Calculated properties

DFT (PBE) gives B₂SbN (P-4m2) an atomic volume of 12.2 Å³/atom.